First-principles data

| crystal | symmetry | case | theory | remark | result |
|---|---|---|---|---|---|
| Ag₃Cu₃Sn₂ | Pm, No. 6 | - | GGA-PBEsol | - | mean density of states in a window of roughly ±0.4 eV centred on E_F 0.260 states/eV per atom |
| Mn₂Ni₉Pt | Cmmm, No. 65 | - | GGA-PBEsol | - | mean density of states in a window of roughly ±0.4 eV centred on E_F 1.273 states/eV per atom; near-E_F spin polarization -16.46 %; largest atomic spin magnetic moment 3.148 μ_B |
| AlInSb₂ | P3m1, No. 156 | - | GGA-PBEsol | - | cell parameter a 4.470 Å; c lattice constant 7.361 Å |
| β-MgCl2 | P-3m1 | neutral Cu interstitial, 27-atom cell, Cl-rich | vdW-DF-cx | doubtful: it includes the strain energy of another functional's geometry | defect formation enthalpy ΔH_f 4.48 eV |
| AsIn₃PSb (100) | Imm2, No. 44 | t_film = 8.7 Å | DFT-LDA | - | valence band maximum below the vacuum level 4.88 eV |
| Ba₂ClP (11-20) | R-3m, No. 166 | t_film = 9.2 Å | r²SCAN | - | electron affinity χ 1.51 eV |
| Al₄As₅Ga (100) | I-4, No. 82 | t_film = 9.0 Å | r²SCAN | doubtful: it includes the strain energy of another functional's geometry | specific surface energy 1.44 J/m^2 |
| NiAs-type CrSb | P63/mmc | (11-20) surface, 4.0 Å film | GGA-PBE | - | mean density of states in a window of roughly ±0.4 eV centred on E_F 0.510 states/eV per atom; near-E_F spin polarization 65.62 %; largest atomic spin magnetic moment 3.161 μ_B |
| HfSi₈Ti₂Zr | Cm, No. 8 | Ta(Ti) defect, 1 out of 4 | rev-vdW-DF2 | - | mean density of states in a window of roughly ±0.4 eV centred on E_F 0.336 states/eV per atom |
| LiMnS₂ (11-20) | R-3m, No. 166 | t_film = 5.3 Å | GGA-PBE | not the ground state | magnetic moment 1.00 μB per atom |
| CdO₄SnZn | Imma, No. 74 | neutral Cd(Zn) defect, 28-site supercell | HSE06@PBE | - | calculated largest gap near E_F 2.114 eV; calculated energy separation between the highest filled and lowest empty states 2.114 eV |
| Sb₂Se₂Te | - | sheet | HSE | - | valence band maximum below the vacuum level 5.90 eV |
| In₂Sn (010) | C2/m, No. 12 | t_film = 6.7 Å | GGA-PBEsol | - | mean density of states in a window of roughly ±0.2 eV centred on E_F 0.513 states/eV per atom |
| In2Ga | Fmmm | - | PET-OMAD-S (machine-learned potential) | doubtful | formation enthalpy 0.04 eV/atom |
| L11 CuNi (10-10) | - | t_film = 3.6 Å | GGA-PBEsol | doubtful | magnetic moment 0.24 μB per atom |
| CoI2 | P-3m1 | sheet, 2 layers | DFT-LDA | - | work function φ 4.76 eV |
| C₆HfNb₃Ti₂ | C2/m, No. 12 | - | GGA-PBEsol | - | shortest interatomic contact 2.159 Å |
| As₂Ni₂Sr | I4/mmm, No. 139 | neutral V(As) defect, 25-site supercell | GGA-PBE | - | mean outward relaxation of the nearest neighbours around the defect 0.551 Å; maximum change in position of a host atom 0.556 Å |
| Na₂NbO₆Ta | R3, No. 146 | - | r²SCAN | doubtful: it includes the strain energy of another functional's geometry | energy of mixing ΔE_mix (reference states: NaNbO₃ and NaTaO₃, both in space group R3c) 1.448 meV per atom |
| AgO₃Ta | R-3c, No. 167 | Mo(Ta) defect, 1 out of 8 | GGA-PBEsol | doubtful | net spin magnetic moment per cell 0.333 μ_B; largest atomic spin magnetic moment 0.141 μ_B |
| AlCoFe₂ (110) | P4/mmm, No. 123 | t_film = 3.9 Å | BLYP | doubtful: it includes the strain energy of another functional's geometry | specific surface energy 1.42 J/m^2 |
| CuGaI₄ | C2/m, No. 12 | sheet, 3 ML | PBE+D3(BJ) | - | cleaving energy 0.27 J/m^2 |
| Si (111) | - | 15.7-Å-thick slab passivated with hydrogen | rSCAN | doubtful: it includes the strain energy of another functional's geometry | surface energy referenced to the bulk and molecular H₂ 0.101 J/m^2 |
| Mg₂O₃Zn | C2/m, No. 12 | neutral V(Mg) defect (site 1 of 3), 36-site supercell | GGA-PBE | - | mean outward relaxation of the nearest neighbours around the defect 0.159 Å; maximum change in position of a host atom 0.179 Å |